Simulation summary

clean Ru(0001), reaction SiH3(NiPr2) → SiH2(NiPr2)* + H* (SiH3(NiPr2) = (diisopropylamino)silane) at a full inhibitor layer of butanethiol (bound by BuSH → C4H9S* + ½ H2; 5.7 per nm²), less one molecule per cell,, 1.57 nm² surface unit cell, gas-phase pressure of 10 Pa
functional: transition-state theory on r²SCAN+rVV10
remark: not checked against measurements; from a constrained structure, not a true saddle; other bonds change too; the top may be a constrained point on the way into the layer; with estimated vibrations
log10 of the backward rate constant (s⁻¹) at 250 °C: -7.4

bare TiN(100), reaction MoF6 → MoF5* + F* at a full inhibitor layer of acetylacetone (enol) (bound by Hacac → C5H7O2* + ½ H2; 3.4 per nm²), 1.78 nm² cell, gas at 10 Pa
functional: transition-state theory on optB88-vdW//r²SCAN+rVV10
remark: not checked against measurements; a product has no bond to the surface, and might desorb; each molecule is taken to wait as the bound ion; from a constrained structure, not a true saddle; its electronic state is in doubt; the top may be a constrained point on the way into the layer; with estimated vibrations
log10 of the backward rate constant (s⁻¹) at 400 °C: -1.4

a-Al2O3 with a surface OH coverage of 7.2 per nm², reaction O-H* + MoO2Br2 → O-MoO2Br* + HBr, 1.11 nm² surface unit cell, gas-phase pressure of 10 Pa
functional: transition-state theory on rev-vdW-DF2//r²SCAN+rVV10
remark: this method missed its lab check on sticking probabilities; one patch of a glass that a learned potential made; other bonds change too; the slab has a lower form
log10 of the backward rate constant (s⁻¹) at 250 °C: 8.3
log10 of the reaction probability per surface collision at 250 °C: 0.0

bare W(110), reaction MoCl5 → MoCl4* + Cl* at a full inhibitor layer of benzotriazole (bound by benzotriazole → C6H5N3*; 2.0 per nm²), 1.48 nm² cell, gas at 10 Pa
functional: transition-state theory on optB88-vdW//r²SCAN+rVV10
remark: not checked against measurements; an unconfirmed saddle; the inhibitors move aside, over an unknown barrier; with estimated vibrations
log10 of the backward rate constant (s⁻¹) at 400 °C: 9.7
log10 of the reaction probability per surface collision at 400 °C: 0.0

a-HfO2 with a surface OH coverage of 6.7 per nm², reaction O-H* + RuO4 → O-RuO3(OH)*, 1.19 nm² surface unit cell, gas-phase pressure of 10 Pa
functional: transition-state theory on r²SCAN+rVV10
remark: this method missed its lab check on sticking probabilities; one patch of a glass that a learned potential made
log10 of the backward rate constant (s⁻¹) at 250 °C: 9.5

a-Si3N4 with 4.3 NH2/nm² and 4.3 NH/nm², reaction N-H* + Hf(MeCp)2Me2 → N-Hf(MeCp)2Me* + CH4 (Hf(MeCp)2Me2 = dimethylbis(methylcyclopentadienyl)hafnium) at a full inhibitor layer of acetylacetone (enol) (bound by Hacac + NH2* → C5H7O2* + NH3; 3.4 per nm²), less one molecule per cell,, 1.16 nm² surface unit cell, gas-phase pressure of 10 Pa
functional: transition-state theory on optB88-vdW//r²SCAN+rVV10
remark: not checked against measurements; a spectator ligand has slipped on or left its metal; its edge-sharing tetrahedra may be unusually reactive; one patch of a glass that a learned potential made; the slab has a lower form; with estimated vibrations
log10 of the backward rate constant (s⁻¹) at 250 °C: 5.3

a-SiO2 with a surface OH coverage of 4.1 per nm², reaction O-H* + Hf(MeCp)2Me2 → O-Hf(MeCp)2Me* + CH4 (Hf(MeCp)2Me2 = dimethylbis(methylcyclopentadienyl)hafnium) at a full inhibitor layer of (dimethylamino)trimethylsilane (bound by SiMe3(NMe2) + H* → SiC3H9* + C2H7N; 2.8 per nm²), 1.45 nm² surface unit cell, gas-phase pressure of 10 Pa
functional: transition-state theory on HSE06-D3(BJ)//r²SCAN+rVV10
remark: not checked against measurements; a spectator ligand has slipped on or left its metal; from a constrained structure, not a true saddle; one patch of a glass that a learned potential made; the slab has a lower form; with estimated vibrations
log10 of the backward rate constant (s⁻¹) at 250 °C: 3.1

bare Mo(110), reaction MoO2Cl2 → MoO2Cl* + Cl* at a full inhibitor layer of butylamine (bound by BuNH2 → C4H10N* + ½ H2; 5.9 per nm²), 1.54 nm² cell, gas at 10 Pa
functional: transition-state theory on r²SCAN+rVV10
remark: not checked against measurements; from a constrained structure, not a true saddle; the inhibitors move aside, over an unknown barrier; the rate leaves out the wait in a deeper state, so may be far too fast; the top may be a constrained point on the way into the layer; with estimated vibrations
log10 of the backward rate constant (s⁻¹) at 400 °C: -18.5
log10 of the reaction probability per surface collision at 400 °C: -15.0